Computed values

substitutional S (Si site) at the (011) twin boundary of NiSi in the MnP structure (areal solute density 1.51 atoms/nm²) was studied in DFT-r2SCAN (remark: not checked against measurements), where its segregation energy from the same sort of site in bulk NiSi (negative if bound) (most stable site) equals -0.22 eV.
Within ωB97M-V//ωB97X-D3(BJ), the gas-phase dissociative electron attachment e⁻ + Hf(EtCp)(NMe2)2 → Hf(EtCp)(NMe2) + NMe2⁻ (remark: not checked against measurements; spin-contaminated) is found to have a thermochemical threshold energy at 0 K of 3.44 eV.
the gas-phase dissociative electron attachment e⁻ + GeI4 → GeI3⁻ + I was studied in r2SCAN-D4//ωB97X-D3(BJ) (remark: not checked against measurements), where its thermochemical threshold energy at 0 K equals -1.47 eV.
titanium (Ti) (P63/mmc) (under (0001)[2-1-10] shear, all other stress components relaxed) was studied in DFT-r2SCAN (remark: in r2SCAN the structure is unstable, or nearly so, even before it's strained), where its volume change (at 1.4% shear strain) equals 0.0 %, its volume change (at 3.5% shear strain) equals 0.0 %, its volume change (at 7% shear strain) equals -0.1 %, its volume change (at 10.5% shear strain) equals -0.1 %, its volume change (at 14% shear strain) equals -0.2 % and its volume change (at 17.5% shear strain) equals -0.3 %.
Within DFT-r2SCAN, the recoil ejection of SiCl3 from the surface of (100) silicon substrate, originally bare with buckled dimers in a p(2×2) pattern, that has taken up 8.5 × 10¹⁴ Cl atoms cm⁻² (recoil group: whole SiCl3, direction: outward normal, surface attachment: 1 Si-Si bond, depth of group's Si below highest atom: 1.35 Å, cell: 1.18 nm², temperature: 0 K) (remark: on a coarse k-mesh that may miss the band edges) is found to have a theoretical band gap of the slab (before the kick) of 1.01 eV.
Within rev-vdW-DF2//r2SCAN+rVV10, the etch step *RuO3 + *F → RuO3F(g) (the Ru is an adatom, and takes F from the terrace) on Ru(0001) with 1.0 F per nm² on its terrace (1.01 nm² cell) (remark: not checked against measurements; a structure isn't fully relaxed; other bonds change too; the open-shell product is less sure) is found to have a desorption energy of the gaseous product (from its lowest adsorbed form found) of 5.09 eV.
A Ga atom (bonded to 5 O; 2.91 Å from the defect) (the higher in coupling of 2 such) at an O vacancy holding two H (charge 0; as two H on metals; the missing O was bonded to 3 Ga; nearest metals Ga at 1.6 Å, Ga at 1.8 Å, Ga at 2.7 Å, Ga at 2.8 Å and Ga at 3.4 Å) in glassy Ga2O3 was studied in HSE06 on r2SCAN geometries (remark: such values missed their lab check; a learned potential made the glass), where its quadrupole coupling C_Q of ⁷¹Ga equals 17.8 MHz.
Within LAK on r2SCAN geometries, a Zn atom (bonded to 4 O; 3.25 Å from the defect) at an O vacancy holding two H (charge +2; as one H on metal and a hydroxyl; the missing O was bonded to 2 In and 1 Zn; nearest metals In at 2.0 Å, In at 2.1 Å, Zn at 2.3 Å, In at 3.2 Å and Zn at 3.3 Å) in amorphous In-Ga-Zn-O (In:Ga:Zn = 5:1:3) (remark: such values missed their lab check; a learned potential made the glass) is found to have a quadrupole coupling C_Q of ⁶⁷Zn of -18.1 MHz.